With PBEsol, we obtain for InZnSbSe in R3m an E$_f$ of -0.24 eV per atom.
Calculations on magnesium manganese sulfide (Mg$_5$MnS$_6$) in C2/m with optB88-vdW (remark: doubtful: it includes the strain energy of another functional's geometry) yield an E$_f$ of -1.52 eV per atom.
With r2SCAN, we obtain for scandium niobium antimonide (Sc$_2$NbSb) in Ama2 an E$_f$ of -0.40 eV per atom.
Calculations on La2Pd in Pnma with PBEsol yield an E$_f$ of -0.50 eV per atom.